atomic Cl adsorbed on Si-terminated tetragonal WSi2(112) precovered with 14.5 F per nm², 1.24 nm² cell
functional: RPBE//rev-vdW-DF2
remark: the same calculation in rev-vdW-DF2 missed its lab check on clean surfaces; the surface itself rearranges; the layer rearranges into a lower form than its reference; the layer has a lower arrangement that the search missed; may include a further rebuilding of the surface
energy of adsorption (negative = exothermic): -2.06 eV

adsorbed H<sub>2</sub>O<sub>2</sub> on Ir(111) with preadsorbed CH<sub>2</sub>CHCH<sub>2</sub> at 2.9 per nm², A = 1.03 nm²
functional: rev-vdW-DF2
remark: this method missed its lab check on clean surfaces
energy of adsorption (negative = exothermic): -0.58 eV

Si2H6 adsorbed on chlorinated monoclinic HfO2(-111), with 2.3 terminal Cl and 6.9 bridging Cl per nm², coverage 0.76 per nm², intact
functional: r2SCAN+rVV10
remark: not checked against measurements
adsorption energy, defined as E(adsorbate/surface) − E(surface) − E(free adsorbate): -0.29 eV

pyridine adsorbed on GaN(10-10), with one F on each top Ga and one H on each top N, intact molecule, surface coverage 1.01 nm^-2
functional: ωB97M-V//r2SCAN+rVV10
remark: not checked against measurements
adsorption energy, defined as E(adsorbate/surface) − E(surface) − E(free adsorbate): -0.73 eV